Simulation summary

1. pyrite-type lead(IV) oxide (space group Pa3̄), Al atom occupying a Pb lattice site (Al_Pb), 1 of 16 replaced: PET-OMat-S+D3(BJ) (machine-learned potential) ΔE_sub -3.2 eV
2. B3Si (space group C2/m), Zn substituting for B (site 4 of 4), 1 in 48: PET-OMat-S (machine-learned potential) ΔE_sub 3.4 eV
3. TaZn₃ (space group P4/mmm), Mn atom occupying a Ta lattice site (Mn_Ta), 1 of 8 replaced: r²SCAN (remark: doubtful: it includes the strain energy of another functional's geometry) ΔE_sub 0.2 eV
4. Ag₃NO₃Se (space group R3c), Co atom occupying an Ag lattice site (Co_Ag), 1 of 12 replaced: HSE ΔE_sub -0.3 eV
5. chalcopyrite silver aluminium telluride, Sn atom occupying a Te lattice site (Sn_Te), 1 of 16 replaced: r2SCAN+SOC (remark: doubtful: it includes the strain energy of another functional's geometry) ΔE_sub 2.2 eV
6. zinc carbodiimide (space group C2), Ge atom occupying a C lattice site (Ge_C), 1 of 8 replaced: HSE ΔE_sub 3.5 eV
7. ordered Hf₀.₂Ti₀.₈Te₂ (space group P3̄m1), S atom occupying a Te lattice site (S_Te) (site 5 of 5), 1 of 30 replaced: rVV10 ΔE_sub -1.1 eV
8. AuAg12Sn3 (space group Amm2), Zn substituting for Sn (site 1 of 2), 1 in 6: WC (remark: doubtful: it includes the strain energy of another functional's geometry) ΔE_sub 0.0 eV
9. chalcopyrite zinc tin nitride, P atom occupying a N lattice site (P_N), 1 of 16 replaced: PBEsol+D3 (remark: doubtful: it includes the strain energy of another functional's geometry) ΔE_sub 1.4 eV
10. Ti₂Ru₃Ni₂Al₃ (space group P4mm), Pd atom occupying a Ni lattice site (Pd_Ni) (next to 4 Al, 4 Ni, 2 Ru and 4 Ti), 1 of 8 replaced: r²SCAN ΔE_sub -0.3 eV
11. ordered Cd₀.₇₅Zn₀.₂₅Se (space group P4̄3m), Li atom occupying a Zn lattice site (Li_Zn), 1 of 4 replaced: GGA-PBEsol ΔE_sub 0.1 eV
12. GaAl3B2As6 (space group P3m1), Se substituting for As (site 3 of 6), 1 in 24: r2SCAN+SOC (remark: doubtful) ΔE_sub 0.2 eV
13. Ti₄Co₇Ge₆ (space group Im3̄m), Al atom occupying a Co lattice site (Al_Co) (6-fold site), 1 of 14 replaced: optB88-vdW (remark: doubtful: it includes the strain energy of another functional's geometry) ΔE_sub 2.6 eV
14. Zr₄MnRh₃ (space group P4/mmm), Ta atom occupying a Zr lattice site (Ta_Zr) (8-fold site), 1 of 16 replaced: HSE ΔE_sub 1.3 eV
15. Ni₁₀Sn₃ (space group P6₃/m), In atom occupying a Sn lattice site (In_Sn), 1 of 6 replaced: HSE ΔE_sub 0.5 eV
16. niobium disulphide, As atom occupying a S lattice site (As_S) in a sheet, 1 of 24 replaced: r2SCAN+SOC (remark: doubtful: it includes the strain energy of another functional's geometry) ΔE_sub 1.3 eV
17. 1T-palladium diselenide (space group P3̄m1), Pt atom occupying a Pd lattice site (Pt_Pd), 1 of 9 replaced: rVV10 ΔE_sub -0.3 eV
18. Pb7Se5Te2 (space group C2/m), Ga substituting for Pb (site 1 of 4), 1 in 21: HSE (remark: doubtful: it includes the strain energy of another functional's geometry) ΔE_sub 1.2 eV
19. delta-chromium metal, Pd at a substitutional site (Pd_Cr) (12-fold site), 1 of 32 replaced: r²SCAN ΔE_sub 0.6 eV
20. Mn₅NiS₈ (space group I4̄m2), Ti atom occupying a Mn lattice site (Ti_Mn) (6-fold site), 1 of 10 replaced: r²SCAN (remark: doubtful: it includes the strain energy of another functional's geometry) ΔE_sub -2.0 eV
21. Hf₂PtGa₂ (space group C2/m), Zr atom occupying a Hf lattice site (Zr_Hf) (10-fold site), 1 of 12 replaced: r²SCAN ΔE_sub -0.2 eV
22. Sr₂GeAsSb (space group P1̄), Au atom occupying a Ge lattice site (Au_Ge), 1 of 6 replaced: r²SCAN ΔE_sub -0.7 eV
23. LaAg3Al (space group I4mm), Sn substituting for Al, 1 in 5: BEEF-vdW (remark: doubtful: it includes the strain energy of another functional's geometry) ΔE_sub -0.2 eV
24. ordered Ga₀.₇₅Al₀.₂₅P₀.₅Sb₀.₅ (space group C2), Ge atom occupying a P lattice site (Ge_P), 1 of 8 replaced: r2SCAN+D3(BJ)+SOC (remark: doubtful: it includes the strain energy of another functional's geometry) ΔE_sub 1.5 eV